DFT results

When a Zn atom (bonded to 4 O at 1.92 to 2.10 Å) in amorphous Ga-Zn oxide (Ga:Zn = 1:2) (defect-free, quenched sample 7) is calculated with r²SCAN with semicore states (remark: such values missed their lab check; a learned potential made the glass; the sign means little, as η is near 1), the C_Q(⁶⁷Zn) is 19.2 MHz.